Relaxed structures from a DFT study of SiH adsorbed on Si/Ti-terminated Ti5Si3(0001)

They can include metastable forms and reference structures, such as a clean host or a free molecule. Learned potentials proposed many of the starting structures, and made any amorphous part.

A slab (HSi37Ti54, net moment 2.3 μB), relaxed in rev-vdW-DF2 with the first 48 atoms held:
92
Lattice="12.894 0 0 -6.447 11.1665 0 0 0 25" pbc="T T F"
Si 6.447 0.807 6
Si 2.525 1.458 6
Si 10.369 1.458 6
Ti 0 1.858 6
Ti 4.838 2.793 6
Ti 8.056 2.793 6
Si 0 4.529 6
Si 3.922 5.18 6
Si 8.972 5.18 6
Ti 6.447 5.58 6
Ti -1.609 6.515 6
Ti 1.609 6.515 6
Si 6.447 8.251 6
Si -2.525 8.902 6
Si 2.525 8.902 6
Ti 0 9.303 6
Ti -4.838 10.237 6
Ti 4.838 10.237 6
Ti 4.298 0 7.276
Ti 8.596 0 7.276
Ti -2.149 3.722 7.276
Ti 2.149 3.722 7.276
Ti -4.298 7.444 7.276
Ti 4.298 7.444 7.276
Ti 1.609 0.929 8.552
Ti 11.285 0.929 8.552
Ti 6.447 1.864 8.552
Si 3.922 2.264 8.552
Si 8.972 2.264 8.552
Si 0 2.915 8.552
Ti 4.838 4.651 8.552
Ti 8.056 4.651 8.552
Ti 0 5.586 8.552
Si -2.525 5.987 8.552
Si 2.525 5.987 8.552
Si 6.447 6.637 8.552
Ti -1.609 8.373 8.552
Ti 1.609 8.373 8.552
Ti 6.447 9.308 8.552
Si -3.922 9.709 8.552
Si 3.922 9.709 8.552
Si 0 10.36 8.552
Ti 4.298 0 9.829
Ti 8.596 0 9.829
Ti -2.149 3.722 9.829
Ti 2.149 3.722 9.829
Ti -4.298 7.444 9.829
Ti 4.298 7.444 9.829
Ti 1.582 6.526 11.032
Ti -0.002 9.268 11.032
Si 6.444 0.76 11.121
Si 2.535 1.465 11.064
Si 10.336 1.481 11.097
Ti -0.008 1.822 11.079
Ti 4.856 2.804 11.085
Ti 8.022 2.809 11.082
Si 0.002 4.488 11.085
Si 3.881 5.201 11.121
Si 9.007 5.201 11.101
Ti 6.444 5.544 11.083
Ti -1.564 6.537 11.079
Si 6.448 8.214 11.095
Si -2.558 8.923 11.101
Si 2.548 8.915 11.124
Ti -4.874 10.25 11.076
Ti 4.861 10.253 11.089
Ti 4.244 0.037 12.527
Ti 8.62 0.003 12.54
Ti 2.153 3.66 12.527
Ti -2.142 3.751 12.547
Ti -4.284 7.441 12.544
Ti 4.313 7.466 12.541
Ti 1.622 0.937 13.464
Ti 11.246 0.921 13.475
Ti 6.45 1.892 13.469
Ti 4.857 4.643 13.472
Ti 8.079 4.665 13.478
Ti 0.072 5.501 13.506
Ti 1.436 8.28 13.48
Ti -1.648 8.472 13.53
Ti 6.419 9.281 13.475
Si 2.559 5.961 13.568
Si -0.011 10.405 13.563
Si 3.964 2.29 13.721
Si 8.948 2.29 13.671
Si -0.011 2.843 13.68
Si -2.466 6.038 13.691
Si 6.455 6.603 13.676
Si -3.991 9.737 13.675
Si 3.921 9.709 13.695
Si -0.568 7.156 15.256
H -0.156 5.665 15.496

A slab (HSi37Ti54, net moment 0.3 μB), relaxed in rev-vdW-DF2 with the first 48 atoms held:
92
Lattice="12.894 0 0 -6.447 11.1665 0 0 0 25" pbc="T T F"
Si 6.447 0.807 6
Si 2.525 1.458 6
Si 10.369 1.458 6
Ti 0 1.858 6
Ti 4.838 2.793 6
Ti 8.056 2.793 6
Si 0 4.529 6
Si 3.922 5.18 6
Si 8.972 5.18 6
Ti 6.447 5.58 6
Ti -1.609 6.515 6
Ti 1.609 6.515 6
Si 6.447 8.251 6
Si -2.525 8.902 6
Si 2.525 8.902 6
Ti 0 9.303 6
Ti -4.838 10.237 6
Ti 4.838 10.237 6
Ti 4.298 0 7.276
Ti 8.596 0 7.276
Ti -2.149 3.722 7.276
Ti 2.149 3.722 7.276
Ti -4.298 7.444 7.276
Ti 4.298 7.444 7.276
Ti 1.609 0.929 8.552
Ti 11.285 0.929 8.552
Ti 6.447 1.864 8.552
Si 3.922 2.264 8.552
Si 8.972 2.264 8.552
Si 0 2.915 8.552
Ti 4.838 4.651 8.552
Ti 8.056 4.651 8.552
Ti 0 5.586 8.552
Si -2.525 5.987 8.552
Si 2.525 5.987 8.552
Si 6.447 6.637 8.552
Ti -1.609 8.373 8.552
Ti 1.609 8.373 8.552
Ti 6.447 9.308 8.552
Si -3.922 9.709 8.552
Si 3.922 9.709 8.552
Si 0 10.36 8.552
Ti 4.298 0 9.829
Ti 8.596 0 9.829
Ti -2.149 3.722 9.829
Ti 2.149 3.722 9.829
Ti -4.298 7.444 9.829
Ti 4.298 7.444 9.829
Ti 8.029 2.804 11.032
Ti 6.445 5.546 11.032
Si 6.449 0.765 11.085
Si 2.56 1.479 11.101
Si 10.328 1.479 11.121
Ti -0.003 1.822 11.083
Ti 4.883 2.815 11.08
Si 0.001 4.492 11.094
Si 3.889 5.201 11.101
Si 8.995 5.192 11.124
Ti -1.587 6.531 11.089
Ti 1.573 6.528 11.076
Si 6.444 8.204 11.121
Si -2.558 8.925 11.097
Si 2.536 8.909 11.064
Ti -0.008 9.267 11.079
Ti 4.856 10.249 11.086
Ti -4.872 10.253 11.081
Ti 4.305 0.029 12.547
Ti -2.134 3.744 12.54
Ti 2.163 3.719 12.544
Ti -4.274 7.447 12.54
Ti 4.244 7.482 12.527
Ti 2.152 11.104 12.527
Ti 1.63 0.942 13.478
Ti 11.304 0.921 13.473
Ti 6.518 1.78 13.506
Ti 7.881 4.557 13.479
Ti 4.8 4.75 13.529
Ti -0.028 5.558 13.475
Ti -1.648 8.365 13.474
Ti 1.623 8.382 13.464
Ti 6.45 9.337 13.469
Si 9.005 2.24 13.567
Si 6.436 6.683 13.564
Si 3.979 2.315 13.692
Si 0.007 2.881 13.676
Si -2.526 5.987 13.695
Si 2.456 6.015 13.675
Si -3.945 9.734 13.67
Si 3.964 9.735 13.72
Si -0.01 10.288 13.68
Si 5.875 3.433 15.26
H 6.29 1.942 15.495

A slab (HSi37Ti54, net moment 2.9 μB), relaxed in rev-vdW-DF2 with the first 48 atoms held:
92
Lattice="12.894 0 0 -6.447 11.1665 0 0 0 25" pbc="T T F"
Si 6.447 0.807 6
Si 2.525 1.458 6
Si 10.369 1.458 6
Ti 0 1.858 6
Ti 4.838 2.793 6
Ti 8.056 2.793 6
Si 0 4.529 6
Si 3.922 5.18 6
Si 8.972 5.18 6
Ti 6.447 5.58 6
Ti -1.609 6.515 6
Ti 1.609 6.515 6
Si 6.447 8.251 6
Si -2.525 8.902 6
Si 2.525 8.902 6
Ti 0 9.303 6
Ti -4.838 10.237 6
Ti 4.838 10.237 6
Ti 4.298 0 7.276
Ti 8.596 0 7.276
Ti -2.149 3.722 7.276
Ti 2.149 3.722 7.276
Ti -4.298 7.444 7.276
Ti 4.298 7.444 7.276
Ti 1.609 0.929 8.552
Ti 11.285 0.929 8.552
Ti 6.447 1.864 8.552
Si 3.922 2.264 8.552
Si 8.972 2.264 8.552
Si 0 2.915 8.552
Ti 4.838 4.651 8.552
Ti 8.056 4.651 8.552
Ti 0 5.586 8.552
Si -2.525 5.987 8.552
Si 2.525 5.987 8.552
Si 6.447 6.637 8.552
Ti -1.609 8.373 8.552
Ti 1.609 8.373 8.552
Ti 6.447 9.308 8.552
Si -3.922 9.709 8.552
Si 3.922 9.709 8.552
Si 0 10.36 8.552
Ti 4.298 0 9.829
Ti 8.596 0 9.829
Ti -2.149 3.722 9.829
Ti 2.149 3.722 9.829
Ti -4.298 7.444 9.829
Ti 4.298 7.444 9.829
Ti 0.001 1.824 11.033
Ti 4.864 10.248 11.033
Si 6.446 0.77 11.095
Si 2.557 1.478 11.099
Si 10.345 1.471 11.126
Ti 4.872 2.806 11.078
Ti 8.034 2.808 11.086
Si 0.003 4.482 11.12
Si 3.91 5.188 11.066
Si 9.004 5.202 11.097
Ti 6.454 5.545 11.079
Ti -1.575 6.531 11.084
Ti 1.59 6.526 11.084
Si 6.446 8.21 11.084
Si -2.56 8.924 11.102
Si 2.564 8.923 11.12
Ti 0.003 9.266 11.084
Ti -4.883 10.259 11.079
Ti 4.285 0 12.544
Ti 8.58 0.018 12.541
Ti 10.722 3.729 12.54
Ti 2.203 3.756 12.527
Ti 4.297 7.385 12.527
Ti -4.306 7.47 12.547
Ti 11.458 0.837 13.481
Ti 1.647 1.028 13.529
Ti 6.476 1.838 13.474
Ti 8.093 4.641 13.474
Ti 4.824 4.66 13.464
Ti -0.003 5.615 13.468
Ti -1.632 8.388 13.479
Ti 1.59 8.365 13.472
Ti 6.377 9.224 13.506
Si 0.011 2.961 13.564
Si 3.89 9.685 13.57
Si 3.992 2.293 13.68
Si 8.976 2.264 13.689
Si -2.501 6.013 13.674
Si 2.484 6.012 13.715
Si 6.457 6.566 13.682
Si -3.98 9.759 13.688
Si -0.008 10.326 13.677
Si -5.873 10.879 15.26
H 6.604 9.392 15.503

A slab (HSi37Ti54, net moment 3.2 μB), relaxed in rev-vdW-DF2 with the first 48 atoms held:
92
Lattice="12.894 0 0 -6.447 11.1665 0 0 0 25" pbc="T T F"
Si 6.447 0.807 6
Si 2.525 1.458 6
Si 10.369 1.458 6
Ti 0 1.858 6
Ti 4.838 2.793 6
Ti 8.056 2.793 6
Si 0 4.529 6
Si 3.922 5.18 6
Si 8.972 5.18 6
Ti 6.447 5.58 6
Ti -1.609 6.515 6
Ti 1.609 6.515 6
Si 6.447 8.251 6
Si -2.525 8.902 6
Si 2.525 8.902 6
Ti 0 9.303 6
Ti -4.838 10.237 6
Ti 4.838 10.237 6
Ti 4.298 0 7.276
Ti 8.596 0 7.276
Ti -2.149 3.722 7.276
Ti 2.149 3.722 7.276
Ti -4.298 7.444 7.276
Ti 4.298 7.444 7.276
Ti 1.609 0.929 8.552
Ti 11.285 0.929 8.552
Ti 6.447 1.864 8.552
Si 3.922 2.264 8.552
Si 8.972 2.264 8.552
Si 0 2.915 8.552
Ti 4.838 4.651 8.552
Ti 8.056 4.651 8.552
Ti 0 5.586 8.552
Si -2.525 5.987 8.552
Si 2.525 5.987 8.552
Si 6.447 6.637 8.552
Ti -1.609 8.373 8.552
Ti 1.609 8.373 8.552
Ti 6.447 9.308 8.552
Si -3.922 9.709 8.552
Si 3.922 9.709 8.552
Si 0 10.36 8.552
Ti 4.298 0 9.829
Ti 8.596 0 9.829
Ti -2.149 3.722 9.829
Ti 2.149 3.722 9.829
Ti -4.298 7.444 9.829
Ti 4.298 7.444 9.829
Ti 4.861 10.25 11.032
Ti -4.862 10.25 11.031
Si 6.447 0.804 11.057
Si 2.559 1.471 11.083
Si 10.334 1.472 11.083
Ti 0 1.805 11.14
Ti 4.86 2.82 11.072
Ti 8.033 2.82 11.071
Si 0 4.499 11.088
Si 3.882 5.198 11.105
Si 9.011 5.197 11.104
Ti 6.447 5.55 11.084
Ti -1.577 6.542 11.084
Ti 1.577 6.541 11.083
Si 6.447 8.22 11.14
Si -2.56 8.927 11.119
Si 2.559 8.927 11.119
Ti 0 9.286 11.085
Ti 4.383 0.021 12.522
Ti 8.511 0.02 12.523
Ti 4.291 7.424 12.539
Ti 8.603 7.423 12.539
Ti -2.101 3.705 12.552
Ti 2.101 3.704 12.552
Ti 1.788 0.923 13.496
Ti 11.107 0.923 13.494
Ti 6.447 1.869 13.46
Ti 4.85 4.699 13.477
Ti 8.045 4.699 13.478
Ti 0 5.546 13.479
Ti -1.594 8.356 13.475
Ti 1.595 8.356 13.476
Ti 6.447 9.533 13.494
Si 3.989 2.325 13.65
Si 8.906 2.324 13.649
Si -3.874 9.696 13.565
Si 3.875 9.697 13.567
Si -2.489 5.99 13.675
Si 2.489 5.989 13.673
Si 6.447 6.676 13.673
Si 0 10.298 13.745
Si 0 2.775 13.8
Si 0.001 0.698 15.189
H -0.004 0.842 16.686

A slab (HSi37Ti54, net moment 3.2 μB), relaxed in rev-vdW-DF2 with the first 48 atoms held:
92
Lattice="12.894 0 0 -6.447 11.1665 0 0 0 25" pbc="T T F"
Si 6.447 0.807 6
Si 2.525 1.458 6
Si 10.369 1.458 6
Ti 0 1.858 6
Ti 4.838 2.793 6
Ti 8.056 2.793 6
Si 0 4.529 6
Si 3.922 5.18 6
Si 8.972 5.18 6
Ti 6.447 5.58 6
Ti -1.609 6.515 6
Ti 1.609 6.515 6
Si 6.447 8.251 6
Si -2.525 8.902 6
Si 2.525 8.902 6
Ti 0 9.303 6
Ti -4.838 10.237 6
Ti 4.838 10.237 6
Ti 4.298 0 7.276
Ti 8.596 0 7.276
Ti -2.149 3.722 7.276
Ti 2.149 3.722 7.276
Ti -4.298 7.444 7.276
Ti 4.298 7.444 7.276
Ti 1.609 0.929 8.552
Ti 11.285 0.929 8.552
Ti 6.447 1.864 8.552
Si 3.922 2.264 8.552
Si 8.972 2.264 8.552
Si 0 2.915 8.552
Ti 4.838 4.651 8.552
Ti 8.056 4.651 8.552
Ti 0 5.586 8.552
Si -2.525 5.987 8.552
Si 2.525 5.987 8.552
Si 6.447 6.637 8.552
Ti -1.609 8.373 8.552
Ti 1.609 8.373 8.552
Ti 6.447 9.308 8.552
Si -3.922 9.709 8.552
Si 3.922 9.709 8.552
Si 0 10.36 8.552
Ti 4.298 0 9.829
Ti 8.596 0 9.829
Ti -2.149 3.722 9.829
Ti 2.149 3.722 9.829
Ti -4.298 7.444 9.829
Ti 4.298 7.444 9.829
Ti -0.005 1.824 11.037
Ti 4.865 10.259 11.037
Si 6.448 0.775 11.086
Si 2.553 1.474 11.112
Si 10.335 1.477 11.105
Ti 4.87 2.808 11.079
Ti 8.027 2.81 11.077
Si 0.003 4.483 11.115
Si 3.903 5.191 11.076
Si 8.999 5.195 11.086
Ti 6.45 5.545 11.079
Ti -1.579 6.523 11.083
Ti 1.585 6.529 11.084
Si 6.447 8.219 11.112
Si -2.549 8.916 11.096
Si 2.566 8.923 11.115
Ti 0.008 9.272 11.083
Ti -4.857 10.249 11.076
Ti 4.313 0.01 12.538
Ti 8.579 0.014 12.537
Ti 2.189 3.744 12.535
Ti 10.724 3.73 12.537
Ti 4.299 7.398 12.535
Ti 8.595 7.426 12.538
Ti 11.334 0.901 13.472
Ti 6.467 1.845 13.468
Ti 8.083 4.643 13.468
Ti 4.818 4.663 13.47
Ti 0 5.599 13.475
Ti -1.586 8.36 13.456
Ti 1.598 8.367 13.474
Ti 1.659 0.997 13.567
Si 0.006 2.932 13.585
Ti 6.413 9.232 13.567
Si -3.932 9.714 13.629
Si 3.911 9.695 13.585
Si 3.986 2.293 13.678
Si 8.963 2.27 13.677
Si -2.493 6.004 13.69
Si 2.487 6.008 13.707
Si 6.454 6.568 13.678
Si 0.001 10.323 13.69
H -6.399 11.138 14.149
Si -5.413 10.57 15.43
